Computed values

## pseudomorphic Zn overlayer on Mo(100)
RPBE results
remark: the same calculation in r2SCAN+rVV10 missed its lab check on wetting
per-atom energy of deposited monolayer 1 relative to the unstrained bulk metal (negative if the film wets the substrate): -1.14 eV
film growth energy per atom for monolayer 2, referenced to the relaxed bulk metal: 0.09 eV
film growth energy per atom for monolayer 3, referenced to the relaxed bulk metal: 0.09 eV
surface energy change Δγ at 1 ML, with the film metal referenced to its bulk: -1.81 J m⁻²
E_b per atom at 1 ML vs. free atoms (positive = bound): 1.88 eV
overlayer-to-subsurface energy difference per atom, E_sub − E_surf, for the first ML capped by one substrate layer: 2.06 eV

## pseudomorphic Nb overlayer on Mo(100)
r2SCAN+rVV10 results
remark: this method missed its lab check on wetting; the slab's magnetism may be an artefact
per-atom energy of deposited monolayer 1 relative to the unstrained bulk metal (negative if the film wets the substrate): -0.54 eV
film growth energy per atom for monolayer 2, referenced to the relaxed bulk metal: -0.01 eV
film growth energy per atom for monolayer 3, referenced to the relaxed bulk metal: -0.09 eV
surface energy change Δγ at 1 ML, with the film metal referenced to its bulk: -0.88 J m⁻²
E_b per atom at 1 ML vs. free atoms (positive = bound): 7.30 eV
overlayer-to-subsurface energy difference per atom, E_sub − E_surf, for the first ML capped by one substrate layer: 0.39 eV

## pseudomorphic Pd film on the bare W-terminated WC(0001) surface
RPBE results
remark: the same calculation in r2SCAN+rVV10 missed its lab check on wetting; this method wrongly makes the bulk metal magnetic
per-atom energy of deposited monolayer 1 relative to the unstrained bulk metal (negative if the film wets the substrate): -0.90 eV
film growth energy per atom for monolayer 2, referenced to the relaxed bulk metal: -0.16 eV
film growth energy per atom for monolayer 3, referenced to the relaxed bulk metal: 0.14 eV
surface energy change Δγ at 1 ML, with the film metal referenced to its bulk: -1.98 J m⁻²

## pseudomorphic Ag on bare θ-TaN(0001), ending in Ta
DFT-PBEsol results
remark: the same calculation in r2SCAN+rVV10 missed its lab check on wetting
per-atom energy of deposited monolayer 1 relative to the unstrained bulk metal (negative if the film wets the substrate): -0.58 eV
film growth energy per atom for monolayer 2, referenced to the relaxed bulk metal: -0.16 eV
film growth energy per atom for monolayer 3, referenced to the relaxed bulk metal: 0.00 eV
surface energy change Δγ at 1 ML, with the film metal referenced to its bulk: -1.26 J m⁻²
E_b per atom at 1 ML vs. free atoms (positive = bound): 3.67 eV

## pseudomorphically strained Ir thin film on an adsorbate-free TiC(100) substrate
r2SCAN+rVV10 results
remark: this method missed its lab check on wetting
per-atom energy of deposited monolayer 1 relative to the unstrained bulk metal (negative if the film wets the substrate): 1.03 eV
film growth energy per atom for monolayer 2, referenced to the relaxed bulk metal: 0.35 eV
film growth energy per atom for monolayer 3, referenced to the relaxed bulk metal: 0.48 eV
surface energy change Δγ at 1 ML, with the film metal referenced to its bulk: 1.77 J m⁻²
E_b per atom at 1 ML vs. free atoms (positive = bound): 6.55 eV

## pseudomorphic Hf overlayer on single-layer WSe₂
rev-vdW-DF2 results
remark: the same calculation in r2SCAN+rVV10 missed its lab check on wetting
per-atom energy of deposited monolayer 1 relative to the unstrained bulk metal (negative if the film wets the substrate): 1.73 eV
film growth energy per atom for monolayer 2, referenced to the relaxed bulk metal: -0.42 eV
film growth energy per atom for monolayer 3, referenced to the relaxed bulk metal: 0.14 eV
surface energy change Δγ at 1 ML, with the film metal referenced to its bulk: 2.94 J m⁻²
E_b per atom at 1 ML vs. free atoms (positive = bound): 4.75 eV

## pseudomorphic Co overlayer on V(100)
DFT-PBEsol results
remark: the same calculation in r2SCAN+rVV10 missed its lab check on wetting
per-atom energy of deposited monolayer 1 relative to the unstrained bulk metal (negative if the film wets the substrate): -0.31 eV
film growth energy per atom for monolayer 2, referenced to the relaxed bulk metal: 0.33 eV
film growth energy per atom for monolayer 3, referenced to the relaxed bulk metal: 0.07 eV
surface energy change Δγ at 1 ML, with the film metal referenced to its bulk: -0.57 J m⁻²
E_b per atom at 1 ML vs. free atoms (positive = bound): 6.13 eV
overlayer-to-subsurface energy difference per atom, E_sub − E_surf, for the first ML capped by one substrate layer: 0.32 eV

## pseudomorphic Os overlayer on Fe(110)
DFT-PBEsol results
remark: the same calculation in r2SCAN+rVV10 missed its lab check on wetting; a layer relaxed to another structure in this method
per-atom energy of deposited monolayer 1 relative to the unstrained bulk metal (negative if the film wets the substrate): 0.82 eV
film growth energy per atom for monolayer 2, referenced to the relaxed bulk metal: 1.42 eV
film growth energy per atom for monolayer 3, referenced to the relaxed bulk metal: 1.18 eV
surface energy change Δγ at 1 ML, with the film metal referenced to its bulk: 2.39 J m⁻²
E_b per atom at 1 ML vs. free atoms (positive = bound): 8.64 eV
overlayer-to-subsurface energy difference per atom, E_sub − E_surf, for the first ML capped by one substrate layer: 0.34 eV

## pseudomorphic Os on Ag(110)
RPBE results
remark: the same calculation in r2SCAN+rVV10 missed its lab check on wetting
per-atom energy of deposited monolayer 1 relative to the unstrained bulk metal (negative if the film wets the substrate): 3.63 eV
surface energy change Δγ at 1 ML, with the film metal referenced to its bulk: 4.64 J m⁻²
E_b per atom at 1 ML vs. free atoms (positive = bound): 3.96 eV
overlayer-to-subsurface energy difference per atom, E_sub − E_surf, for the first ML capped by one substrate layer: -0.70 eV

## pseudomorphic Hf on Mo(100)
DFT-PBEsol results
remark: the same calculation in r2SCAN+rVV10 missed its lab check on wetting
per-atom energy of deposited monolayer 1 relative to the unstrained bulk metal (negative if the film wets the substrate): -1.21 eV
film growth energy per atom for monolayer 2, referenced to the relaxed bulk metal: 0.08 eV
film growth energy per atom for monolayer 3, referenced to the relaxed bulk metal: 0.09 eV
surface energy change Δγ at 1 ML, with the film metal referenced to its bulk: -1.98 J m⁻²
E_b per atom at 1 ML vs. free atoms (positive = bound): 8.27 eV
overlayer-to-subsurface energy difference per atom, E_sub − E_surf, for the first ML capped by one substrate layer: 1.37 eV

## pseudomorphic Hf film on the bare Ti-terminated TiN(111) surface
DFT-PBEsol results
remark: the same calculation in r2SCAN+rVV10 missed its lab check on wetting; the slab's magnetism may be an artefact
per-atom energy of deposited monolayer 1 relative to the unstrained bulk metal (negative if the film wets the substrate): -0.07 eV
film growth energy per atom for monolayer 2, referenced to the relaxed bulk metal: 0.09 eV
film growth energy per atom for monolayer 3, referenced to the relaxed bulk metal: 0.11 eV
surface energy change Δγ at 1 ML, with the film metal referenced to its bulk: -0.14 J m⁻²
E_b per atom at 1 ML vs. free atoms (positive = bound): 7.13 eV

## pseudomorphic Rh overlayer on Zn(0001)
rev-vdW-DF2 results
remark: the same calculation in r2SCAN+rVV10 missed its lab check on wetting
per-atom energy of deposited monolayer 1 relative to the unstrained bulk metal (negative if the film wets the substrate): 0.49 eV
film growth energy per atom for monolayer 2, referenced to the relaxed bulk metal: 0.20 eV
film growth energy per atom for monolayer 3, referenced to the relaxed bulk metal: -0.01 eV
surface energy change Δγ at 1 ML, with the film metal referenced to its bulk: 1.32 J m⁻²
E_b per atom at 1 ML vs. free atoms (positive = bound): 5.62 eV
overlayer-to-subsurface energy difference per atom, E_sub − E_surf, for the first ML capped by one substrate layer: -0.73 eV

## pseudomorphic Cu overlayer on Co(0001)
r2SCAN+rVV10 results
remark: this method missed its lab check on wetting
per-atom energy of deposited monolayer 1 relative to the unstrained bulk metal (negative if the film wets the substrate): -0.08 eV
film growth energy per atom for monolayer 2, referenced to the relaxed bulk metal: -0.02 eV
film growth energy per atom for monolayer 3, referenced to the relaxed bulk metal: 0.01 eV
surface energy change Δγ at 1 ML, with the film metal referenced to its bulk: -0.24 J m⁻²
E_b per atom at 1 ML vs. free atoms (positive = bound): 4.21 eV
overlayer-to-subsurface energy difference per atom, E_sub − E_surf, for the first ML capped by one substrate layer: 0.42 eV

## pseudomorphic Ag on Au(111)
rev-vdW-DF2 results
remark: the same calculation in r2SCAN+rVV10 missed its lab check on wetting
per-atom energy of deposited monolayer 1 relative to the unstrained bulk metal (negative if the film wets the substrate): -0.03 eV
film growth energy per atom for monolayer 2, referenced to the relaxed bulk metal: -0.02 eV
film growth energy per atom for monolayer 3, referenced to the relaxed bulk metal: 0.01 eV
surface energy change Δγ at 1 ML, with the film metal referenced to its bulk: -0.07 J m⁻²
E_b per atom at 1 ML vs. free atoms (positive = bound): 2.80 eV
overlayer-to-subsurface energy difference per atom, E_sub − E_surf, for the first ML capped by one substrate layer: -0.12 eV

## pseudomorphic Nb overlayer on Pd(111)
RPBE results
remark: the same calculation in r2SCAN+rVV10 missed its lab check on wetting; the program warned about an electronic state; the slab's magnetism may be an artefact
per-atom energy of deposited monolayer 1 relative to the unstrained bulk metal (negative if the film wets the substrate): 0.24 eV
film growth energy per atom for monolayer 2, referenced to the relaxed bulk metal: 0.07 eV
surface energy change Δγ at 1 ML, with the film metal referenced to its bulk: 0.57 J m⁻²
E_b per atom at 1 ML vs. free atoms (positive = bound): 6.14 eV
overlayer-to-subsurface energy difference per atom, E_sub − E_surf, for the first ML capped by one substrate layer: -1.08 eV

## pseudomorphic W on Nb(110)
r2SCAN+rVV10 results
remark: this method missed its lab check on wetting
per-atom energy of deposited monolayer 1 relative to the unstrained bulk metal (negative if the film wets the substrate): 0.65 eV
film growth energy per atom for monolayer 2, referenced to the relaxed bulk metal: 0.05 eV
film growth energy per atom for monolayer 3, referenced to the relaxed bulk metal: 0.12 eV
surface energy change Δγ at 1 ML, with the film metal referenced to its bulk: 1.35 J m⁻²
E_b per atom at 1 ML vs. free atoms (positive = bound): 7.71 eV
overlayer-to-subsurface energy difference per atom, E_sub − E_surf, for the first ML capped by one substrate layer: -0.61 eV